DFT results

HSE03 run on K₄Pd₂H₆BrCl (Imm2) (remark: doubtful: it includes the strain energy of another functional's geometry) finished: alloy formation enthalpy from the Amm2 parent compounds K₂PdH₃Cl and K₂PdH₃Br = 0.957 meV/atom